monoclinic ordered Cd0.8Zn0.2Se0.6S0.4 in Cm; PW91; enthalpy of formation: -0.7 eV per atom
iridium dioxide, film, in (100) orientation,, about 11 Å thick; GGA-PBE; density of states within about 0.2 eV of the Fermi energy: 0.793 states/eV per atom
rhombohedral ordered GaAs0.8Sb0.2(11-20) in R3m, 8.3 Å film; GGA-PBE; EA: 3.9 eV
half-Heusler VFeSb(110), 8.2 Å film; GGA-PBE (remark: doubtful); largest single-site spin moment (m_max): 1.427 Bohr magnetons